[DFT-r2SCAN] A15 V₃Pd, Ca substitutional on vanadium, 1 in 24: lattice parameter a = 4.821 angstrom, average bond length at the dopant site (14 nearest neighbors) = 2.895 angstrom, per-atom volume change ΔV/V0 = 2.535 %
[DFT-HSE06] Sr₄Zn₂AlSi₅ (space group No. 187), neutral Si monovacancy (site 2 of 4), 36-atom cell: DOS near EF (about ±0.4 eV) = 0.240 states/eV per atom
[DFT (LDA)] PdAgO₃ (space group No. 65), S substitutional on O (3-fold site), 1 in 18: DOS near EF (about ±0.4 eV) = 0.412 states/eV per atom
[DFT-HSE06] Ge3Si5 (space group P-4m2), neutral H interstitial, 32-atom cell (remark: doubtful): cell spin magnetic moment = 0.250 μB, max. atomic spin moment ms = 0.040 μB
[DFT (LDA)] BaZn2Sb2 (space group P4/nmm), (100) surface, 12.6 Å film (remark: doubtful: it includes the strain energy of another functional's geometry): surface energy = 0.61 J/m2
[DFT-PBEsol] Ag₂Pd₃Sn (space group No. 12): DOS near EF (about ±0.2 eV) = 0.310 states/eV per atom
[rev-vdW-DF2] Mg₂Pt₃Pd₈ (space group No. 2), (010) facet, 11.8 Å film (remark: doubtful: it includes the strain energy of another functional's geometry): surface energy = 1.88 J/m2
[MS-B86bl] WAl, thin (001)-oriented layer, about 11 Å thick, with Ga for the outermost Al (remark: doubtful): DOS near EF (about ±0.2 eV) = 0.540 states/eV per atom
[r2SCAN+SOC] Lu₄C₃ (space group No. 220): average electron effective mass = 0.20 m_0
[DFT (LDA)] V₃Al (space group No. 123): DOS near EF (about ±0.4 eV) = 0.835 states/eV per atom
[DFT-PBEsol] CrNiN2 (space group I-42d), (110) surface, 6.1 Å film: workfunction = 5.26 eV
[WC] BaSr₂Au₃O₆ (space group No. 12): DOS near EF (about ±0.4 eV) = 1.059 states/eV per atom, ΔE_mix vs. R3̄m BaAuO₂ and R3̄m SrAuO₂ = 1.245 meV/atom